Calculated properties

MS0 gives LaPd2Al2 (P4/nmm, tetragonal) (remark: doubtful: it includes the strain energy of another functional's geometry) a ΔHf of -0.96 eV/atom.